At the r2SCAN+rVV10 level, Mo_2 cluster on monolayer MoTe2 (lowest heaped or upright form) (remark: the cluster lies on the sheet's other side) shows a minimum Mo-Mo interatomic distance in the cluster of 2.59 Å, a shortest distance to a surface Mo atom of 2.49 Å, a Σq_Bader over the cluster atoms of 0.93 e, a Hirshfeld net spin population N↑ − N↓ of the cluster of 2.1 Bohr magnetons and a binding energy of the cluster to the surface, relative to the free cluster in the same frozen geometry (positive if bound) of 2.64 eV.